Simulation summary

[HSE12s] RbAlO2 [I-42d]: computed minimum direct band gap = 5.915 eV
[r2SCAN+D4] Al2 Ga1 N3 [C2/m], Ga_Al (q = 0) defect (site 2 of 2), 48-atom supercell, elemental reference states (remark: doubtful: it includes the strain energy of another functional's geometry): E_f = 2.58 eV